DFT results

Compound  Symmetry  experiment  Functional  Result
In2CdAc  Pnma, orthorhombic  -  r2SCAN  density ρ 8.01 g/cm³; energy relative to competing phases 25 meV/atom; cohesive energy Ec 2.85 eV/atom; N(EF) 0.49 per eV per atom
Ir2Ba3LiO9  P63/mmc, hexagonal  -  PBEsol  density ρ 7.85 g/cm³; energy relative to competing phases -16 meV/atom; N(EF) 0.53 per eV per atom
HgAg2GeSe4  Pmn21, orthorhombic  -  r2SCAN+rVV10  density ρ 6.43 g/cm³; energy relative to competing phases 15 meV/atom; cohesive energy Ec 2.97 eV/atom
Y3Te4  I4/mmm, tetragonal  -  r2SCAN  density ρ 5.61 g/cm³; energy relative to competing phases 46 meV/atom; cohesive energy Ec 4.70 eV/atom; N(EF) 0.30 per eV per atom
Mg2NbN3  C2/c  -  MS2  density ρ 4.92 g/cm³
AlTi2HfN  Cmcm, orthorhombic  -  r2SCAN  density ρ 7.10 g/cm³; energy relative to competing phases -1 meV/atom; cohesive energy Ec 5.90 eV/atom; N(EF) 0.45 per eV per atom
La2GeS  R-3m, rhombohedral  -  r2SCAN  density ρ 5.55 g/cm³; energy relative to competing phases 35 meV/atom; cohesive energy Ec 5.39 eV/atom; N(EF) 0.21 per eV per atom
VMg2O4  I41/amd, tetragonal  VMg2O4 (spinel, Fd-3m): density 3.66 g/cm³ (X-ray density)  r2SCAN  density ρ 3.77 g/cm³; energy relative to competing phases 45 meV/atom; cohesive energy Ec 5.59 eV/atom